- bare (111)-oriented rhodium surface, surface Rh atom (bonded to 9 Rh, and to S of the adsorbate; 0.1 Å above the adsorbate-free surface's top heavy atom; one of 2 alike) beside intact adsorbed H2S, surface coverage 1.01 nm⁻²: PBEsol ΔSCF on r²SCAN+rVV10 geometries (remark: at best metastable, as a reacted form is lower) Rh 3d5/2 core-level binding energy relative to EF (calibrated against one experimental peak) 307.04 eV, Rh 3d5/2 relative binding energy (substrate line set to zero) -0.18 eV